formula	space group	system	theory	remark	result
tetragonal IrO2	P4_2/mnm	neutral vacancy on the O sublattice (VO), in the oxygen-rich limit	r2SCAN meta-GGA	-	defect formation energy 3.74 eV
Y3Si6N11	P4bm	-	HSE06 hybrid DFT	-	energy of formation -1.42 eV per atom
ZnIn2Te4	I-4	Te vacancy	the study of a defect (r2SCAN+rVV10, against HSE06's band edges)	-	defect's formation energy in mid-gap, under the growth that favours it 1.45 eV
tetragonal Sc2NiIr5B2	P4/mbm	-	r2SCAN meta-GGA	-	bulk modulus 253 GPa
Ta12MoO33	C2	-	HSE06 hybrid DFT	-	volume 13.8 Å³ per atom
(110) cubic YbNiH3 surface	Pm-3m	-	r2SCAN meta-GGA	-	adsorption energy of whole H2 in r2SCAN -0.10 eV
cubic Ta24W7Pt	Fm-3m	single platinum impurity atom	r2SCAN meta-GGA	-	heat of solution of the dopant -1.88 eV; heat of solution of the dopant at saturation 0.10 eV; change of volume by one atom of the dopant -1.9 Å³
AgInSnSe4	I-4	-	HSE06+D3	-	energy of formation -0.46 eV per atom
(110) tetragonal Mo2O5 surface	I-4	-	RPBE	-	adsorption energy of N by RPBE -0.17 eV
tetragonal Zr2CuSb3	P-4m2	-	r2SCAN+rVV10	-	bulk modulus 101 GPa
(120) wurtz-stannite Ag2CdGeS4 surface	-	-	r2SCAN+rVV10	perhaps lowered by a distortion	surface energy 0.37 J/m²
YSc2N3	P-3m1	interstitial C	a hydrogen-like model (on r2SCAN's band mass)	a hydrogen-like estimate	defect's donor level, below the conduction-band bottom 0.00 eV